Calculated properties

[r²SCAN] Ba5Mg (C2/m, #12): shortest distance from Mg to another atom = 3.696 Å